Simulation summary

Compound; Space group; Case; Functional; Remark; Surface formation energy [J/m²]
ScMoSi; P-62m, #189; (10-10) facet; DFT (r2SCAN); -; 2.06
La8V7WO32; P1; (011) surface; DFT (r2SCAN); -; 0.58
TiRe; Pm-3m, #221; (210) facet; DFT (r2SCAN); -; 3.06
Ti2CO; I41/amd, #141; (001) facet; DFT (r2SCAN); -; 1.77
Zr5CuIn3; P-62m, #189; (10-12) facet; DFT (PBEsol); -; 1.72
Ni7GeSi16; Fm-3m, #225; (110) facet, spin polarization neglected; DFT (r2SCAN); -; 0.96
N2S3O5; P21/c, #14; (10-1) facet; r2SCAN+rVV10; -; 0.15
AgMg2InSe4; Cm, #8; (100) facet; DFT (r2SCAN); may be polar; 0.46
Ga3Tc(NO2)4(NO3)16; I-4, #82; (101) facet; r2SCAN+rVV10; perhaps lowered by a distortion; 0.25
TaRhSn; F-43m; (311) surface; DFT (r2SCAN); may be polar; 2.15
LaYO2; R-3m; (01-12) surface; DFT (r2SCAN); -; 0.72
Ba2Sc2O5; Ima2, #46; (010) facet; r2SCAN+rVV10; -; 1.30
NbBO4; I-4; (112) surface; DFT (r2SCAN); -; 0.37
Mg3ZnN; Pm-3m; (310) surface; DFT (r2SCAN); -; 1.05
Zr4CoPd; I422, #97; (211) facet; DFT (r2SCAN); -; 1.70
SrNiGe3; I4mm, #107; (112) facet, spin polarization neglected; DFT (r2SCAN); -; 0.85